First-principles data

At the LDA level, rutile-phase TiO2 (coherent (001) film at -0.5% biaxial strain, one P42/mnm domain, ideal rutile axes chosen so that a ≤ b, 0 K, strain held constant) (remark: the same calculation in r2SCAN+rVV10 missed its lab check; functionals disagree over twofold along one direction; undoped rutile TiO2 comes out much too soft) shows a ⟨εs⟩ of 213, a static relative permittivity along the film normal of 290, an εs along a of 175, a static permittivity in the b direction of 175 and a static relative permittivity along the c axis of 290.
According to r²SCAN, an H atom (neighbours Zn at 1.64 Å (which has 3 O), Zn at 1.73 Å (3 O); nearest O at 2.58 and 2.68 Å) at an O vacancy holding one H (charge 0; as H on metal; the missing O was bonded to 1 In and 3 Zn; nearest metals In at 1.9 Å, Zn at 1.9 Å, In at 2.4 Å, In at 2.6 Å and Zn at 3.2 Å) in amorphous InZnO_x (In/Zn = 1/2) (remark: not checked against measurements; a learned potential made the glass; it may ionize in a larger cell; this form is never the stable one in HSE06) has a one-third of the trace of the ¹H hyperfine tensor of 10.6 MHz, a ¹H A-tensor principal value (smallest by absolute value) of 9.7 MHz, an intermediate-magnitude principal value of the ¹H hyperfine tensor of 9.9 MHz and a ¹H hyperfine coupling tensor principal component (largest in magnitude) of 12.4 MHz.
According to PBE0-D3(BJ)//ωB97X-D3(BJ), the gas-phase reaction e + PFCl → PF + Cl⁺ + 2e (remark: not checked against measurements) has a thermochemical threshold at 0 K of 16.53 eV.
According to r²SCAN+rVV10, a polar o-phase (Pca21) Hf0.5Zr0.5O2 (111) layer between two grounded Cu (111) contacts (6 cation layers thick, ordered alloy, fcc Cu strained to match the film, abrupt interfaces, single domain, polarization relative to cubic fluorite) (remark: not checked against measurements) has an average out-of-plane polar displacement of cations relative to anions in the bulk of 0.17 Å.
According to ωB97M-V//ωB97X-D3(BJ), gaseous Zr(NEtMe)2 (name: bis(ethylmethylamido)zirconium) (remark: not checked against measurements; a ground state's spin is unsure; spin-contaminated) has a vertical ionisation energy (VIE) of 5.54 eV, an IE_ad (rearranged cation structure) of 5.06 eV, an electron affinity at the fixed neutral geometry of 0.20 eV and an AEA of 0.36 eV.
At the LDA level, HfO2 in the centrosymmetric, antipolar orthorhombic Pbca structure (film constrained in plane to the (011) net of the polar phase, biaxially strained by -1%, in its own energetically favored orientation) (remark: not checked against measurements) shows a theoretical electronic band gap of 4.31 eV.
At the HSE level, tetragonal intermetallic LuAu2 (I4/mmm) (geometry optimized at the r²SCAN level) shows a Sharvin conductance per unit area through the (001) plane of 0.461 ×10¹⁵ S/m², a Sharvin conductance per unit area through the (100) plane of 0.438 ×10¹⁵ S/m², a Sharvin conductance per unit area through the (110) plane of 0.472 ×10¹⁵ S/m², a Sharvin conductance per unit area through the (101) plane of 0.460 ×10¹⁵ S/m² and a Sharvin conductance per unit area through the (111) plane of 0.469 ×10¹⁵ S/m².
At the PBEsol ΔSCF on r²SCAN+rVV10 geometries level, an F atom (bonded to Si of the surface) of reacted BF3 (split into BF2 (on Si) and F (on Si)) on pristine p(2×2)-reconstructed Si(100) with buckled dimers (coverage 0.85 × 10¹⁴ cm⁻²) (remark: not checked against measurements; other products may be lower) shows a F 1s core-electron binding energy shift (ΔCEBE) relative to F bound to B in an isolated BF3 molecule of -4.26 eV.
According to CCSD(T)//ωB97X-D3(BJ), electron-impact ion-pair formation of Mg⁺ and Br⁻ from gas-phase MgBr (remark: not checked against measurements) has a thermochemical threshold at 0 K of 6.95 eV.
At the HSE06 ΔSCF on r²SCAN geometries level, a Ga atom (neighbours O at 1.84, 1.84 and 1.90 Å; H at 1.58 Å; nearest metal In at 3.00 Å; 1.58 Å from the defect) at an O vacancy holding one H (charge -1; as H on metal; the missing O was bonded to 2 In and 1 Ga; nearest metals In at 1.4 Å, In at 1.8 Å, Ga at 2.3 Å, Zn at 3.4 Å and Zn at 3.4 Å) in non-crystalline In–Ga–Zn oxide with [In]:[Ga]:[Zn] = 1:3:2 (remark: not checked against measurements; a learned potential made the glass; metals trap two of the electrons, and in HSE06 such forms are almost never as stable as charge +1; without the cell's charged background, about 0.2 eV higher per unit of positive charge) shows a Ga 2p core-level binding energy shift relative to the Ga average in the defect-free film of -0.43 eV.
According to LAK on r²SCAN geometries, a Zn atom (bonded to 3 O; 3.05 Å from the defect) at an O vacancy (charge +2; the missing O was bonded to 1 Ga and 2 Zn; nearest metals Zn at 2.1 Å, Zn at 3.1 Å, Zn at 3.3 Å, Zn at 3.4 Å and In at 3.4 Å) in low-density non-crystalline InGaZnO4 (mass density 5.24 g/cm³) (remark: such values missed their lab check; a learned potential made the glass; includes a lasting rearrangement of the glass) has a zinc-67 quadrupolar coupling C_Q of -50.5 MHz.
According to HSE06 on r²SCAN+rVV10 geometries, monoclinic P21/c HfO2 co-doped with Al (6.25%) and Ta (6.25%) on the cation sublattice (on a (001) polar-phase template at +2% epitaxial strain, in its own energetically favored orientation, one Hf28Al2Ta2O64 quasirandom configuration) (remark: not checked against measurements) has a theoretical electronic band gap (counting any defect levels) of 5.25 eV.